Relaxed structures from a DFT study of these cases:
- the reaction YCl3(CH3CN)* + CH3CN(g) → YCl3(CH3CN)2* at a top Y atom (originally bonded to 5 O) on bare bixbyite Y2O3(111)
- the reaction YCl3(CH3CN)2* + 3 H* (on O) → Y vacancy holding 3 H + YCl3(CH3CN)2(g) at a top Y atom (originally bonded to 5 O) on bare bixbyite Y2O3(111)
- the reaction Y* + 3 HCl(g) + 2 CH3CN(g) → Y vacancy holding 3 H + YCl3(CH3CN)2(g) at a top Y atom (originally bonded to 5 O) on bare bixbyite Y2O3(111)
- the etch reaction 1/2 Y2O3(s) + 3 HCl(g) + 2 CH3CN(g) → YCl3(CH3CN)2(g) + 1.5 H2O(g) of bulk Y2O3 (Ia-3)
- a top Y atom (originally bonded to 5 O) carrying 3 Cl and 1 CH3CN (the surface has 3 H on its O atoms) on bare bixbyite Y2O3(111)
- a top Y atom (originally bonded to 5 O) carrying 3 Cl and 2 CH3CN (the surface has 3 H on its O atoms) on bare bixbyite Y2O3(111)

They can include metastable forms and reference structures, such as a clean host or a free molecule. Learned potentials proposed many of the starting structures, and made any amorphous part.

A slab (C4Cl3H9N2O72Y48), relaxed in r2SCAN+rVV10 with the first 40 atoms held:
138
Lattice="14.9658 0 0 -7.4829 12.9608 0 0 0 27.5" pbc="T T F"
O -0.028 6.558 6
O -1.793 9.699 6
O 1.81 9.658 6
O 3.585 6.307 6.317
O -3.818 6.697 6.316
O 0.222 12.912 6.317
O 9.199 3.11 6.449
O 7.665 6.412 6.45
O 10.955 0.029 6.457
O 5.573 3.434 6.451
O 2.027 3.454 6.459
O 9.457 9.473 6.458
Y -0.003 8.639 6.75
Y 7.278 2.026 6.811
Y 9.565 5.29 6.811
Y 5.596 5.64 6.811
Y -1.866 5.791 6.893
Y 3.394 8.45 6.894
Y -1.538 11.675 6.894
Y 11.103 2.109 7.04
Y 3.754 2.286 7.041
Y 1.62 5.534 7.039
Y 7.582 8.562 7.041
Y -3.504 8.785 7.039
Y 1.873 11.597 7.039
Y 0.318 2.337 7.259
Y -5.621 11.512 7.259
Y 5.294 12.068 7.259
O 1.976 0.774 7.368
O 13.301 1.325 7.368
O 7.161 10.857 7.368
O 5.379 0.816 7.641
O 11.563 4.25 7.64
O 5.496 7.889 7.642
O -0.355 4.382 7.806
O 3.86 10.463 7.805
O -3.515 11.071 7.805
O -1.696 7.598 8.076
O 1.743 7.694 8.076
O -0.058 10.624 8.076
O 7.512 2.278 8.968
O 5.649 5.28 8.976
O 9.212 5.428 8.963
O 11.028 1.896 9.209
O 3.623 2.486 9.221
O 7.833 8.573 9.198
O 2.031 12.133 9.332
O 1.992 5.145 9.378
O -4.046 8.657 9.358
O -5.791 11.648 9.435
O 0.274 2.106 9.458
O 5.522 12.158 9.45
Y 2.138 0.884 9.802
Y 10.969 4.14 9.832
Y 5.853 7.442 9.798
Y 7.176 10.66 9.808
Y 5.621 1.337 9.851
Y 13.099 1.392 9.906
Y -0.006 4.33 10
Y 7.496 4.309 10.027
Y -3.737 10.794 9.995
Y 3.727 10.792 9.999
Y 9.134 1.221 10.242
Y 3.947 4.487 10.218
Y 1.819 7.289 10.216
Y 9.38 7.293 10.204
Y -2.15 7.742 10.182
Y 0.31 10.966 10.212
O -0.293 6.537 10.624
O 5.484 9.443 10.648
O -1.704 9.917 10.586
O -2.003 3.512 10.713
O 1.978 9.485 10.652
O -3.445 12.933 10.677
O 11.331 6.146 10.833
O 3.937 6.762 10.812
O 7.179 0.091 10.948
O 9.233 3.373 10.963
O 7.434 6.387 11.041
O 5.733 3.252 11.064
O 1.686 1.032 11.948
O 7.581 10.965 11.941
O 13.079 1.003 12.111
O 9.659 0.583 12.232
O 0.342 4.244 12.249
O 3.784 11.061 12.171
O -3.912 10.582 12.266
O 3.395 4.397 12.434
O 9.602 7.825 12.399
H 8.191 2.839 12.477
O 0.224 10.701 12.56
O 1.633 7.375 12.738
O -2.005 7.86 12.702
Y -1.848 10.025 12.745
Y -0.312 6.326 12.788
Y 2.23 9.661 12.916
Y 5.656 9.958 12.937
Y -4.027 12.844 12.909
Y -1.524 3.129 12.955
Y 11.192 6.308 12.991
Y 3.819 6.577 12.979
Y 1.889 2.84 13.14
Y 9.055 9.943 13.14
Y 5.355 3.44 13.235
Y 7.688 6.674 13.21
Y 0.403 12.876 13.158
O 7.638 2.617 13.267
Y 3.967 12.88 13.31
Y 7.449 12.955 13.279
O 5.76 5.637 13.449
O 3.843 1.905 13.647
O -2.032 5.165 13.576
O 4.053 8.617 13.616
O 9.353 5.267 13.809
O 7.322 8.724 13.806
O -1.906 12.159 13.821
O 0.053 2.081 14.038
O -5.68 11.932 14.016
O 5.749 11.833 14.062
O 2.198 11.587 14.311
Cl 11.212 2.424 14.663
H -1.91 12.501 14.723
Y 8.685 3.636 14.963
H 1.979 11.754 15.233
Cl 8.104 0.744 15.798
Cl 6.126 3.483 15.896
H 6.487 8.666 15.862
N 7.921 5.942 16.103
C 7.266 6.847 16.395
C 6.424 7.971 16.709
H 5.395 7.632 16.825
N 9.505 3.489 17.319
H 6.761 8.454 17.627
C 9.454 2.592 18.038
H 9.762 0.585 18.38
C 9.394 1.457 18.919
H 8.357 1.279 19.203
H 10 1.636 19.807

A slab (C4Cl3H9N2O72Y48), relaxed in r2SCAN+rVV10 with the first 40 atoms held:
138
Lattice="14.9658 0 0 -7.4829 12.9608 0 0 0 27.5" pbc="T T F"
O -0.028 6.558 6
O -1.793 9.699 6
O 1.81 9.658 6
O 3.585 6.307 6.317
O -3.818 6.697 6.316
O 0.222 12.912 6.317
O 9.199 3.11 6.449
O 7.665 6.412 6.45
O 10.955 0.029 6.457
O 5.573 3.434 6.451
O 2.027 3.454 6.459
O 9.457 9.473 6.458
Y -0.003 8.639 6.75
Y 7.278 2.026 6.811
Y 9.565 5.29 6.811
Y 5.596 5.64 6.811
Y -1.866 5.791 6.893
Y 3.394 8.45 6.894
Y -1.538 11.675 6.894
Y 11.103 2.109 7.04
Y 3.754 2.286 7.041
Y 1.62 5.534 7.039
Y 7.582 8.562 7.041
Y -3.504 8.785 7.039
Y 1.873 11.597 7.039
Y 0.318 2.337 7.259
Y -5.621 11.512 7.259
Y 5.294 12.068 7.259
O 1.976 0.774 7.368
O 13.301 1.325 7.368
O 7.161 10.857 7.368
O 5.379 0.816 7.641
O 11.563 4.25 7.64
O 5.496 7.889 7.642
O -0.355 4.382 7.806
O 3.86 10.463 7.805
O -3.515 11.071 7.805
O -1.696 7.598 8.076
O 1.743 7.694 8.076
O -0.058 10.624 8.076
O 7.512 2.278 8.969
O 5.649 5.28 8.976
O 9.212 5.428 8.963
O 11.028 1.896 9.21
O 3.623 2.486 9.221
O 7.832 8.572 9.199
O 2.031 12.134 9.333
O 1.991 5.145 9.378
O -4.046 8.656 9.358
O -5.791 11.648 9.434
O 0.274 2.106 9.458
O 5.522 12.158 9.45
Y 2.138 0.885 9.802
Y 10.969 4.14 9.833
Y 5.854 7.442 9.798
Y 7.175 10.66 9.808
Y 5.621 1.337 9.85
Y 13.099 1.392 9.907
Y -0.006 4.33 10
Y 7.496 4.31 10.027
Y -3.737 10.793 9.995
Y 3.726 10.793 10
Y 9.134 1.221 10.244
Y 3.946 4.487 10.217
Y 1.82 7.29 10.216
Y 9.381 7.292 10.205
Y -2.15 7.742 10.182
Y 0.309 10.966 10.211
O -0.293 6.537 10.624
O 5.483 9.443 10.648
O -1.705 9.917 10.585
O -2.004 3.512 10.714
O 1.979 9.485 10.652
O -3.445 12.932 10.677
O 11.33 6.146 10.833
O 3.937 6.761 10.811
O 7.179 0.09 10.949
O 9.233 3.375 10.965
O 7.434 6.384 11.043
O 5.732 3.252 11.064
O 1.686 1.032 11.948
O 7.581 10.965 11.94
O 13.076 1.003 12.113
O 9.659 0.584 12.235
O 0.343 4.244 12.249
O 3.783 11.062 12.173
O -3.912 10.581 12.264
O 3.395 4.398 12.433
O 9.603 7.823 12.399
H 8.191 2.857 12.477
O 0.224 10.698 12.558
O 1.634 7.376 12.736
O -2.003 7.86 12.7
Y -1.849 10.024 12.744
Y -0.311 6.326 12.788
Y 2.231 9.66 12.917
Y 5.656 9.958 12.936
Y -4.026 12.843 12.908
Y -1.526 3.13 12.957
Y 11.194 6.31 12.992
Y 3.819 6.576 12.978
Y 1.889 2.84 13.14
Y 9.055 9.944 13.138
Y 5.355 3.441 13.233
Y 7.69 6.673 13.213
Y 0.403 12.869 13.158
O 7.638 2.639 13.269
Y 3.966 12.879 13.316
Y 7.448 12.955 13.279
O 5.759 5.637 13.455
O 3.845 1.905 13.648
O -2.031 5.167 13.576
O 4.053 8.616 13.617
O 9.36 5.27 13.815
O 7.324 8.723 13.803
O -1.907 12.156 13.819
O 0.054 2.081 14.037
O -5.679 11.932 14.015
O 5.749 11.832 14.06
O 2.193 11.588 14.312
Cl 11.208 2.43 14.668
H -1.911 12.499 14.721
Y 8.703 3.632 14.96
H 1.991 11.748 15.239
Cl 8.08 0.752 15.779
Cl 6.106 3.488 15.91
H 6.526 8.73 15.898
N 7.892 5.958 16.086
C 7.22 6.855 16.364
H 5.322 7.647 16.627
C 6.363 7.971 16.67
N 9.34 3.542 17.385
H 6.587 8.364 17.662
C 8.644 2.921 18.063
H 6.731 2.341 18.537
H 7.969 1.09 18.744
C 7.749 2.148 18.883
H 7.855 2.428 19.931

A slab (C4Cl3H9N2O72Y48), relaxed in r2SCAN+rVV10 with the first 40 atoms held:
138
Lattice="14.9658 0 0 -7.4829 12.9608 0 0 0 27.5" pbc="T T F"
O -0.028 6.558 6
O -1.793 9.699 6
O 1.81 9.658 6
O 3.585 6.307 6.317
O -3.818 6.697 6.316
O 0.222 12.912 6.317
O 9.199 3.11 6.449
O 7.665 6.412 6.45
O 10.955 0.029 6.457
O 5.573 3.434 6.451
O 2.027 3.454 6.459
O 9.457 9.473 6.458
Y -0.003 8.639 6.75
Y 7.278 2.026 6.811
Y 9.565 5.29 6.811
Y 5.596 5.64 6.811
Y -1.866 5.791 6.893
Y 3.394 8.45 6.894
Y -1.538 11.675 6.894
Y 11.103 2.109 7.04
Y 3.754 2.286 7.041
Y 1.62 5.534 7.039
Y 7.582 8.562 7.041
Y -3.504 8.785 7.039
Y 1.873 11.597 7.039
Y 0.318 2.337 7.259
Y -5.621 11.512 7.259
Y 5.294 12.068 7.259
O 1.976 0.774 7.368
O 13.301 1.325 7.368
O 7.161 10.857 7.368
O 5.379 0.816 7.641
O 11.563 4.25 7.64
O 5.496 7.889 7.642
O -0.355 4.382 7.806
O 3.86 10.463 7.805
O -3.515 11.071 7.805
O -1.696 7.598 8.076
O 1.743 7.694 8.076
O -0.058 10.624 8.076
O 7.506 2.266 8.968
O 5.659 5.27 8.982
O 9.195 5.425 8.96
O 11.028 1.881 9.2
O 3.633 2.478 9.227
O 7.812 8.574 9.207
O -4.055 8.665 9.342
O 2.01 5.137 9.372
O -5.812 11.66 9.437
O 2.039 12.136 9.364
O 0.271 2.105 9.456
O 5.522 12.151 9.456
Y 2.131 0.88 9.831
Y 5.596 1.314 9.849
Y 10.988 4.173 9.833
Y 5.859 7.435 9.802
Y 7.18 10.659 9.831
Y 13.096 1.388 9.9
Y 0 4.331 9.994
Y -3.761 10.795 10.013
Y 3.73 10.788 10
Y 7.519 4.299 10.056
Y 9.098 1.245 10.166
Y 3.954 4.478 10.217
Y 1.834 7.271 10.214
Y 9.383 7.3 10.195
Y -2.136 7.769 10.177
Y 0.299 10.932 10.211
O -0.268 6.532 10.602
O -1.729 9.964 10.564
O -1.996 3.504 10.697
O 5.458 9.447 10.674
O 1.999 9.466 10.655
O -3.455 12.945 10.702
O 11.341 6.19 10.8
O 3.959 6.749 10.831
O 7.218 0.077 10.922
O 9.279 3.354 10.909
O 5.746 3.218 11.102
O 7.402 6.348 11.069
O 1.645 1.04 11.966
O 7.548 10.968 11.978
O 13.021 1 12.123
O 0.317 4.243 12.246
O -4 10.537 12.244
O 3.689 11.144 12.194
O 9.531 7.841 12.34
O 9.589 0.927 12.372
O 3.376 4.396 12.413
O 0.229 10.64 12.527
H 9.538 1.879 12.573
O -1.933 7.862 12.594
O 1.653 7.36 12.734
Y -0.313 6.332 12.775
Y -1.897 10.071 12.759
Y -1.562 3.153 12.922
Y 2.184 9.653 12.902
Y 5.637 9.961 12.939
Y -3.711 6.518 12.998
Y 3.826 6.56 12.989
Y -3.961 12.812 13.008
Y 1.858 2.84 13.135
Y 5.336 3.377 13.234
Y 7.694 6.624 13.228
Y 9.04 9.913 13.195
Y 0.059 12.829 13.151
Y 7.461 12.949 13.282
Y 3.976 12.898 13.381
O -2.065 5.174 13.564
O 5.735 5.557 13.611
O 4.029 8.627 13.643
O -1.936 12.113 13.571
O 3.769 1.95 13.733
O 7.068 2.008 13.815
O 9.472 5.382 13.844
O 7.246 8.674 13.753
O -5.712 11.93 14.045
O 0.005 2.103 14.087
O 5.709 11.849 14.096
O 2.004 11.817 14.353
H 7.564 2.338 14.581
Cl 11.252 2.458 14.678
H 1.951 11.773 15.312
Cl -3.915 7.467 15.621
H 5.374 8.047 15.608
Y 9.919 4.897 15.749
H -0.657 2.698 15.962
N 8.017 6.454 16.198
C 7.144 7.2 16.302
C 6.051 8.121 16.467
H 6.442 9.139 16.485
Cl 8.229 3.217 16.667
C -0.939 2.907 17.013
C -2.074 3.784 17.075
N 11.963 4.467 17.107
H 5.524 7.901 17.397
H 13.774 1.959 17.489
H -0.091 3.353 17.535

A slab (C4Cl3H9N2O72Y48), relaxed in r2SCAN+rVV10 with the first 40 atoms held:
138
Lattice="14.9658 0 0 -7.4829 12.9608 0 0 0 27.5" pbc="T T F"
O -0.028 6.558 6
O -1.793 9.699 6
O 1.81 9.658 6
O 3.585 6.307 6.317
O -3.818 6.697 6.316
O 0.222 12.912 6.317
O 9.199 3.11 6.449
O 7.665 6.412 6.45
O 10.955 0.029 6.457
O 5.573 3.434 6.451
O 2.027 3.454 6.459
O 9.457 9.473 6.458
Y -0.003 8.639 6.75
Y 7.278 2.026 6.811
Y 9.565 5.29 6.811
Y 5.596 5.64 6.811
Y -1.866 5.791 6.893
Y 3.394 8.45 6.894
Y -1.538 11.675 6.894
Y 11.103 2.109 7.04
Y 3.754 2.286 7.041
Y 1.62 5.534 7.039
Y 7.582 8.562 7.041
Y -3.504 8.785 7.039
Y 1.873 11.597 7.039
Y 0.318 2.337 7.259
Y -5.621 11.512 7.259
Y 5.294 12.068 7.259
O 1.976 0.774 7.368
O 13.301 1.325 7.368
O 7.161 10.857 7.368
O 5.379 0.816 7.641
O 11.563 4.25 7.64
O 5.496 7.889 7.642
O -0.355 4.382 7.806
O 3.86 10.463 7.805
O -3.515 11.071 7.805
O -1.696 7.598 8.076
O 1.743 7.694 8.076
O -0.058 10.624 8.076
O 7.518 2.278 8.963
O 5.657 5.278 8.977
O 9.207 5.409 8.969
O 11.016 1.889 9.208
O 3.627 2.484 9.223
O 7.827 8.572 9.201
O 1.99 5.143 9.375
O -4.052 8.651 9.351
O -5.797 11.65 9.432
O 2.039 12.138 9.351
O 5.524 12.155 9.449
O 0.266 2.102 9.461
Y 2.137 0.878 9.824
Y 10.971 4.138 9.834
Y 5.854 7.442 9.798
Y 7.183 10.662 9.81
Y 5.601 1.331 9.859
Y 13.098 1.384 9.922
Y -0.009 4.329 10.002
Y 7.487 4.317 10.037
Y -3.742 10.796 10
Y 3.738 10.784 9.998
Y 9.086 1.22 10.156
Y 3.943 4.488 10.216
Y 1.814 7.285 10.214
Y 9.383 7.292 10.207
Y -2.155 7.75 10.192
Y 0.306 10.943 10.211
O -0.296 6.537 10.617
O 1.997 9.483 10.644
O -1.706 9.928 10.566
O -2.011 3.501 10.713
O 5.478 9.447 10.66
O -3.436 12.935 10.674
O 11.323 6.137 10.831
O 3.936 6.767 10.801
O 7.235 0.096 10.941
O 9.229 3.337 10.987
O 7.43 6.377 11.041
O 5.733 3.248 11.065
O 7.571 10.979 11.943
O 1.681 1.031 11.952
O 13.048 0.993 12.138
O 0.338 4.248 12.244
O -3.955 10.546 12.227
O 3.755 11.138 12.171
O 9.66 0.83 12.332
O 3.387 4.417 12.419
O 9.589 7.815 12.391
H 8.119 2.996 12.472
O 0.248 10.677 12.528
H 9.717 1.773 12.55
O 1.63 7.388 12.729
O -2.018 7.843 12.685
Y -1.871 10.071 12.746
Y -0.322 6.336 12.787
Y 2.224 9.666 12.911
Y 5.666 9.959 12.933
Y -1.515 3.132 12.96
Y 11.2 6.321 12.997
Y 3.811 6.589 12.968
Y -3.916 12.825 12.977
Y 1.893 2.836 13.13
Y 9.063 9.952 13.132
Y 5.338 3.466 13.246
Y 7.688 6.682 13.213
Y 0.149 12.785 13.215
O 7.617 2.764 13.289
Y -7.468 12.956 13.282
Y 4.023 12.849 13.417
O 5.744 5.664 13.458
O 3.837 1.943 13.643
O -2.029 5.163 13.575
O 4.053 8.638 13.604
O -1.877 12.14 13.553
O 9.36 5.3 13.85
O 7.311 8.732 13.787
O 0.057 2.079 14.039
O -5.66 11.923 14.025
O 5.768 11.824 14.094
O 2.158 11.6 14.294
Cl 11.192 2.483 14.616
Y 8.652 3.701 15.028
H 1.959 11.798 15.215
Cl 8.25 0.892 15.741
Cl 6.065 3.511 15.939
H 6.64 8.896 16.003
N 7.812 6.019 16.07
C 7.159 6.933 16.336
H 5.29 7.826 16.384
C 6.323 8.066 16.64
N 9.324 3.67 17.452
H 6.398 8.323 17.696
C 8.624 3.009 18.088
H 6.776 2.152 18.314
H 8.131 1.176 18.912
C 7.726 2.185 18.851
H 7.584 2.601 19.848

A slab (C4Cl3H9N2O72Y48), relaxed in r2SCAN+rVV10 with the first 40 atoms held:
138
Lattice="14.9658 0 0 -7.4829 12.9608 0 0 0 27.5" pbc="T T F"
O -0.028 6.558 6
O -1.793 9.699 6
O 1.81 9.658 6
O 3.585 6.307 6.317
O -3.818 6.697 6.316
O 0.222 12.912 6.317
O 9.199 3.11 6.449
O 7.665 6.412 6.45
O 10.955 0.029 6.457
O 5.573 3.434 6.451
O 2.027 3.454 6.459
O 9.457 9.473 6.458
Y -0.003 8.639 6.75
Y 7.278 2.026 6.811
Y 9.565 5.29 6.811
Y 5.596 5.64 6.811
Y -1.866 5.791 6.893
Y 3.394 8.45 6.894
Y -1.538 11.675 6.894
Y 11.103 2.109 7.04
Y 3.754 2.286 7.041
Y 1.62 5.534 7.039
Y 7.582 8.562 7.041
Y -3.504 8.785 7.039
Y 1.873 11.597 7.039
Y 0.318 2.337 7.259
Y -5.621 11.512 7.259
Y 5.294 12.068 7.259
O 1.976 0.774 7.368
O 13.301 1.325 7.368
O 7.161 10.857 7.368
O 5.379 0.816 7.641
O 11.563 4.25 7.64
O 5.496 7.889 7.642
O -0.355 4.382 7.806
O 3.86 10.463 7.805
O -3.515 11.071 7.805
O -1.696 7.598 8.076
O 1.743 7.694 8.076
O -0.058 10.624 8.076
O 5.64 5.278 8.938
O 7.648 2.264 9.047
O 9.219 5.319 9.009
O 3.639 2.448 9.207
O 7.809 8.549 9.213
O 10.931 1.993 9.288
O 2 5.123 9.313
O -4.065 8.625 9.348
O 0.25 2.061 9.45
O -5.81 11.67 9.435
O 2.034 12.168 9.406
O 5.518 12.151 9.451
Y 5.605 1.287 9.847
Y 11.17 4.266 9.758
Y 5.778 7.468 9.818
Y 2.126 0.884 9.886
Y 13.086 1.376 9.919
Y 7.339 4.37 9.896
Y 7.203 10.652 9.872
Y 0.037 4.295 10.002
Y -3.761 10.774 10.002
Y 3.731 10.764 9.999
Y 3.897 4.465 10.177
Y 1.825 7.265 10.223
Y 9.382 7.268 10.225
Y -2.07 7.737 10.205
Y 0.24 10.857 10.235
Y 9.114 1.092 10.345
O -0.247 6.443 10.602
O 1.977 9.483 10.587
O -1.769 9.919 10.596
O -1.99 3.495 10.671
O 5.454 9.451 10.665
O -3.426 12.948 10.705
O 11.376 6.212 10.844
O 7.214 0.012 10.92
O 3.922 6.686 10.853
O 5.763 3.235 10.988
O 7.3 6.329 11.02
Cl 9.327 3.844 11.784
O 1.686 1.038 12.024
O 7.581 10.888 12.005
O 12.941 0.992 12.101
O 0.282 4.114 12.195
O -4.072 10.549 12.163
O 3.693 11.096 12.158
O 3.38 4.241 12.259
O 9.447 7.624 12.379
O 1.617 7.43 12.542
O 0.136 10.549 12.538
O 9.48 0.959 12.641
O -1.786 7.774 12.553
Y -0.173 6.183 12.849
Y 2.174 9.606 12.869
Y -2.051 9.967 12.864
Y -1.563 3.093 12.967
Y 5.629 9.906 12.963
Y -4.016 12.81 12.997
Y 5.275 3.32 13.136
Y 3.582 6.413 13.102
Y -3.569 6.665 13.096
Y 7.503 6.656 13.179
Y -0.005 12.671 13.156
Y 1.832 2.942 13.328
Y 9.145 9.819 13.298
Y 7.483 12.896 13.297
Y 3.947 12.817 13.375
O 7.023 2.021 13.518
O 4 8.515 13.54
O -2.076 5.15 13.555
O 5.654 5.465 13.668
O -2.009 12.036 13.672
O 7.242 8.629 13.777
O 3.771 1.921 13.878
O -0.033 2.029 14.057
Y 8.902 2.516 14.109
O 5.707 11.8 14.059
O -5.693 11.875 14.082
O -3.76 8.763 14.326
O 2.072 11.557 14.314
O 1.82 5.222 14.366
Cl 9.409 5.335 14.732
Cl 11.455 2.141 15.025
H 1.676 5.319 15.312
H -3.669 8.776 15.283
H 1.951 11.584 15.266
H 4.868 1.134 15.57
N 7.888 0.498 15.749
H 5.55 5.741 15.949
C 6.77 0.485 16.05
N 7.517 3.416 16.141
C 5.376 0.567 16.374
H -2.546 12.531 16.395
C 6.783 4.22 16.516
C 5.884 5.281 16.889
H 5.248 1.063 17.338
H 5.028 4.891 17.44
H 6.409 6.016 17.5

A slab (C4Cl3H9N2O72Y48), relaxed in r2SCAN+rVV10 with the first 40 atoms held:
138
Lattice="14.9658 0 0 -7.4829 12.9608 0 0 0 27.5" pbc="T T F"
O -0.028 6.558 6
O -1.793 9.699 6
O 1.81 9.658 6
O 3.585 6.307 6.317
O -3.818 6.697 6.316
O 0.222 12.912 6.317
O 9.199 3.11 6.449
O 7.665 6.412 6.45
O 10.955 0.029 6.457
O 5.573 3.434 6.451
O 2.027 3.454 6.459
O 9.457 9.473 6.458
Y -0.003 8.639 6.75
Y 7.278 2.026 6.811
Y 9.565 5.29 6.811
Y 5.596 5.64 6.811
Y -1.866 5.791 6.893
Y 3.394 8.45 6.894
Y -1.538 11.675 6.894
Y 11.103 2.109 7.04
Y 3.754 2.286 7.041
Y 1.62 5.534 7.039
Y 7.582 8.562 7.041
Y -3.504 8.785 7.039
Y 1.873 11.597 7.039
Y 0.318 2.337 7.259
Y -5.621 11.512 7.259
Y 5.294 12.068 7.259
O 1.976 0.774 7.368
O 13.301 1.325 7.368
O 7.161 10.857 7.368
O 5.379 0.816 7.641
O 11.563 4.25 7.64
O 5.496 7.889 7.642
O -0.355 4.382 7.806
O 3.86 10.463 7.805
O -3.515 11.071 7.805
O -1.696 7.598 8.076
O 1.743 7.694 8.076
O -0.058 10.624 8.076
O 5.641 5.278 8.939
O 7.649 2.263 9.046
O 9.219 5.318 9.009
O 3.638 2.448 9.206
O 7.81 8.549 9.213
O 10.931 1.992 9.288
O 2 5.123 9.312
O -4.065 8.625 9.348
O 0.251 2.061 9.45
O -5.811 11.67 9.435
O 2.035 12.167 9.405
O 5.518 12.151 9.452
Y 5.605 1.287 9.847
Y 11.17 4.265 9.758
Y 5.78 7.468 9.818
Y 2.126 0.884 9.886
Y 13.086 1.376 9.919
Y 7.339 4.369 9.896
Y 7.203 10.652 9.872
Y 0.037 4.295 10.002
Y -3.761 10.774 10.003
Y 3.732 10.764 10
Y 3.897 4.465 10.175
Y 1.826 7.266 10.222
Y 9.383 7.268 10.226
Y -2.071 7.736 10.205
Y 0.24 10.854 10.234
Y 9.114 1.091 10.344
O -0.246 6.443 10.601
O 1.978 9.482 10.588
O -1.77 9.919 10.595
O -1.99 3.495 10.672
O 5.454 9.451 10.666
O -3.427 12.949 10.706
O 11.376 6.211 10.844
O 7.213 0.008 10.917
O 3.923 6.686 10.852
O 5.761 3.236 10.984
O 7.303 6.33 11.02
Cl 9.326 3.841 11.785
O 1.687 1.038 12.025
O 7.582 10.889 12.006
O 12.941 0.993 12.101
O 0.282 4.115 12.195
O -4.073 10.55 12.163
O 3.692 11.096 12.159
O 3.378 4.239 12.256
O 9.449 7.623 12.381
O 1.619 7.43 12.541
O 0.135 10.546 12.536
O 9.477 0.958 12.64
O -1.786 7.774 12.551
Y -0.171 6.185 12.846
Y 2.174 9.606 12.87
Y -2.053 9.965 12.864
Y -1.563 3.095 12.968
Y 5.628 9.905 12.965
Y -4.017 12.81 12.998
Y 5.273 3.321 13.133
Y 3.585 6.413 13.1
Y -3.568 6.664 13.097
Y 7.506 6.654 13.179
Y -0.005 12.667 13.151
Y 1.831 2.942 13.328
Y 9.144 9.819 13.298
Y 7.482 12.896 13.297
Y 3.946 12.82 13.374
O 7.015 2.011 13.501
O 3.999 8.515 13.544
O -2.067 5.155 13.556
O 5.655 5.466 13.657
O -2.009 12.033 13.675
O 7.241 8.627 13.775
O 3.771 1.922 13.883
O -0.035 2.03 14.057
Y 8.887 2.514 14.108
O 5.705 11.801 14.06
O -5.694 11.875 14.083
O -3.758 8.762 14.327
O 2.065 11.561 14.314
O 1.828 5.22 14.368
Cl 9.411 5.324 14.731
Cl 11.444 2.146 15.021
H 1.672 5.324 15.311
H -3.665 8.772 15.283
H 1.951 11.588 15.268
H 4.87 1.138 15.561
N 7.896 0.532 15.752
C 6.777 0.508 16.047
H 5.502 5.834 15.985
N 7.427 3.456 16.084
C 5.38 0.572 16.365
H -2.53 12.53 16.376
C 6.648 4.215 16.465
C 5.691 5.213 16.868
H 4.759 4.741 17.181
H 5.241 1.058 17.332
H 6.089 5.814 17.686
